First-principles data

MoP2O8 (P2_12_12) / r²SCAN+rVV10 (remark: without LO-TO splitting) / highest zone-center phonon frequency 1296 cm-1
In(SeO4)F (C2/m) / r²SCAN (remark: has imaginary modes; without LO-TO splitting) / highest zone-center phonon frequency 945 cm-1